First-principles data

PBEsol gives the (1 0 0) ordered PdTe0.5SeS0.5 surface (P2_1) (film 12.2 angstroms in thickness) a surface energy of 0.53 J/m2.

LDA (VWN) gives the Bi_Se defect in a sheet of H2S2SeTh2 (on 1 of 4 sublattice sites) a net spin moment of the cell of 1 μB and a largest spin moment on one atom of 0.246 μB.

r2SCAN+D3(BJ) predicts that a nanosheet of AlAsSSi (P3m1) (number of layers: 3) has a hole mass (harmonic mean over directions) of 0.185 m_e.

HSE06 predicts that the Ag_Na defect in juangodoyite C2CuNa2O6 (on 1 of 8 sublattice sites) (remark: doubtful: it includes the strain energy of another functional's geometry) has a substitution energy of 3.28 eV.